r2SCAN+rVV10 predicts that the initially bare β-Si3N4(10-10) surface at an adsorbed Cl coverage of 9.1 nm⁻² (cell area 1.32 nm²) (remark: a rebuilt layer, which a real surface needn't reach) has a back bonds broken per computational cell of 3.

r2SCAN+rVV10 predicts that initially bare Si0.5Ge0.5(100), with buckled dimers (p(2×2)), after adsorbing 1.6 F per nm² (cell area 1.23 nm²) (remark: one random arrangement of the alloy) has a back bonds broken per computational cell of 0.0.

r2SCAN+rVV10 gives F-exchanged Si(111):Cl (one Cl per top Si atom) with 5.2 Cl per nm² converted to F (cell area 1.15 nm²) a back bonds broken per computational cell of 0.0.

r2SCAN+rVV10 gives S-adsorbed Mo(110) (θ = 4.8 S/nm², initially adsorbate-free surface) (cell area 0.84 nm²) a back bonds broken per computational cell of 0.0.

r2SCAN+rVV10 predicts that S-adsorbed Ni(111) (θ = 1.6 S/nm², initially adsorbate-free surface) (cell area 0.62 nm²) (remark: its electronic state is in doubt) has a back bonds broken per computational cell of 0.0.

r2SCAN+rVV10 gives AlN(10-10), with one NH2 on each top Al and one H on each top N, after replacing 6.5 NH2 per nm² by F (cell area 0.93 nm²) a back bonds broken per computational cell of 0.0.

r2SCAN+rVV10 gives 4H-SiC(0001), with one H on each top Si atom, after adsorbing 6.1 HCl per nm² (cell area 0.98 nm²) (remark: a rebuilt layer, which a real surface needn't reach; on the hexagonally stacked one of this polytype's two terraces) a back bonds broken per computational cell of 10.

r2SCAN+rVV10 predicts that Cl-exchanged α-cristobalite SiO2(101) (initially 4.9 single silanols per nm², 2.5 OH per nm² replaced by Cl) (cell area 1.63 nm²) has a back bonds broken per computational cell of 0.0.

r2SCAN+rVV10 gives initially clean TiN(100) after adsorption of 2.8 H atoms per nm² (cell area 0.71 nm²) a back bonds broken per computational cell of 0.0.

r2SCAN+rVV10 gives (010)-oriented α-phase MoO3 (initially adsorbate-free) with 2 F substituted per O removed, at 1.5 O removed per nm² (cell area 1.29 nm²) (remark: the slab may be too thin) a back bonds broken per computational cell of 0.0.

r2SCAN+rVV10 gives initially clean NiAl(110) after adsorption of 4.3 Cl atoms per nm² (cell area 0.92 nm²) a back bonds broken per computational cell of 0.0.

r2SCAN+rVV10 gives H-adsorbed W(110) (θ = 21.2 H/nm², initially adsorbate-free surface) (cell area 0.85 nm²) a back bonds broken per computational cell of 0.0.

r2SCAN+rVV10 gives H-adsorbed Al(100) (θ = 25.1 H/nm², initially adsorbate-free surface) (cell area 1.27 nm²) (remark: a rebuilt layer, which a real surface needn't reach) a back bonds broken per computational cell of 22.

r2SCAN+rVV10 gives H-adsorbed Pd(111) (θ = 11.4 H/nm², initially adsorbate-free surface) (cell area 0.79 nm²) (remark: r2SCAN+rVV10's magnetism here may be an artefact) a back bonds broken per computational cell of 0.0.

r2SCAN+rVV10 gives a rearranged form of amorphous InGaZnO4 with OH, after replacing 0.9 OH per nm² by F (1.16 nm² cell) (remark: one patch of a glass that a learned potential made) a back bonds broken per computational cell of 0.0.

r2SCAN+rVV10 predicts that the surface obtained from bare a-HfO2 by exchanging 2.5 O per nm² for 2 Cl apiece (cell area 1.20 nm²) (remark: a rebuilt layer, which a real surface needn't reach; one patch of a glass that a learned potential made) has a back bonds broken per computational cell of 3.

r2SCAN+rVV10 predicts that fluorinated wz-ZnO(0001) (initially 5.6 μ-F/nm²) with 0.9 O/nm² replaced at 2 F per O (cell area 1.08 nm²) (remark: a rebuilt layer, which a real surface needn't reach; the polar slab has an unscreened field) has a back bonds broken per computational cell of 2.

r2SCAN+rVV10 predicts that 4.5 HCl/nm² adsorbed on hydroxylated monoclinic ZrO2(-111) with an initial bridging-OH coverage of 4.5 nm⁻² (cell area 1.33 nm²) (remark: a rebuilt layer, which a real surface needn't reach) has a back bonds broken per computational cell of 6.

r2SCAN+rVV10 predicts that the GaN (0001) face bearing H2O on one in four first-layer Ga atoms and OH on all the others, once it has adsorbed 1.9 HCl/nm² (cell area 1.05 nm²) (remark: a rebuilt layer, which a real surface needn't reach; the polar slab has an unscreened field; the starting surface has a lower form) has a back bonds broken per computational cell of 3.

r2SCAN+rVV10 gives O-adsorbed Pt(111) (θ = 3.7 O/nm², initially adsorbate-free surface) (cell area 0.80 nm²) (remark: r2SCAN+rVV10's magnetism here may be an artefact) a back bonds broken per computational cell of 0.0.

r2SCAN+rVV10 gives initially clean rutile TiO2(110) with 3.5 adsorbed HF molecules per nm² (cell area 1.15 nm²) (remark: a rebuilt layer, which a real surface needn't reach; sensitive to the slab's thickness) a back bonds broken per computational cell of 4.

r2SCAN+rVV10 gives an initially bare Y2O3(111) slab in the bixbyite structure with 4.6 O/nm² removed and 2 Cl added in place of each (cell area 1.94 nm²) (remark: a rebuilt layer, which a real surface needn't reach) a back bonds broken per computational cell of 6.

r2SCAN+rVV10 predicts that initially bare RuAl(110), after adsorbing 8.0 I per nm² (1.00 nm² cell) (remark: r2SCAN+rVV10's magnetism here may be an artefact) has a back bonds broken per computational cell of 0.0.

r2SCAN+rVV10 gives fluorinated rutile SnO2(110), with 4.7 terminal F and 4.7 bridging F per nm², after adsorbing 4.7 HF per nm² (1.29 nm² cell) (remark: a rebuilt layer, which a real surface needn't reach; sensitive to the slab's thickness) a back bonds broken per computational cell of 7.

r2SCAN+rVV10 gives the (010) face of orthorhombic NiSi (Pnma, b shortest), initially bare, with bromine adsorbed at an areal density of 3.5 atoms nm⁻² (cell area 1.13 nm²) (remark: a rebuilt layer, which a real surface needn't reach; the starting surface has a lower form) a back bonds broken per computational cell of 4.

r2SCAN+rVV10 gives a restructured, hydroxylated h-La2O3(0001) surface bearing OH, after OH-to-Cl exchange at 7.5 sites per nm² (cell area 1.20 nm²) (remark: a rebuilt layer, which a real surface needn't reach) a back bonds broken per computational cell of 2.

r2SCAN+rVV10 predicts that initially bare Cu(100), after adsorbing 3.9 O per nm² (1.01 nm² cell) has a back bonds broken per computational cell of 0.0.

r2SCAN+rVV10 predicts that hydroxylated α-Al2O3(0001) (15.3 nm⁻² bridging OH) with 5.8 nm⁻² adsorbed HCl (cell area 1.37 nm²) has a back bonds broken per computational cell of 0.0.

r2SCAN+rVV10 predicts that bare buckled-dimer Ge(100), p(2×2) cell, following bromine adsorption to 4.7 × 10¹⁴ cm⁻² (cell area 1.28 nm²) has a back bonds broken per computational cell of 0.0.

r2SCAN+rVV10 predicts that initially clean diamond(100)-(2×1) with symmetric dimers after adsorption of 19.8 H atoms per nm² (cell area 1.01 nm²) (remark: a rebuilt layer, which a real surface needn't reach; r2SCAN+rVV10's magnetism here may be an artefact) has a back bonds broken per computational cell of 2.

r2SCAN+rVV10 predicts that the (111) surface of cubic bixbyite In2O3, initially clean, following adsorption of 10.1 HCl nm⁻² (cell area 1.78 nm²) (remark: a rebuilt layer, which a real surface needn't reach) has a back bonds broken per computational cell of 17.

r2SCAN+rVV10 predicts that Br-adsorbed Ir(111) (θ = 15.7 Br/nm², initially adsorbate-free surface) (cell area 0.76 nm²) (remark: a rebuilt layer, which a real surface needn't reach) has a back bonds broken per computational cell of 17.